Compound & Case & Method & Remark & q for all EF within the Si band gap [e] \\
\hline
Si dangling bond (backed by three Si) with added F near the interface of HfO2/SiO2 on Si(001) & 0.6 Å deep in Si, interface 1, top SiO2/Si(001) interface & HSE06 & one site in one model; shallow levels aren't counted; a lower structure may be missing & 0.00 \\